Calculated properties

| Compound | Space group | System | Functional | Remark | Result |
|---|---|---|---|---|---|
| (001) rock salt InN surface | No. 225 | d_slab = 4.7 Å | PBE | doubtful: it includes the strain energy of another functional's geometry | surface formation energy 0.65 J m⁻² |
| ordered Sn₀.₁₂₅Ge₀.₁₂₅Si₀.₇₅ | No. 8 | - | LDA | - | B_0 86 GPa |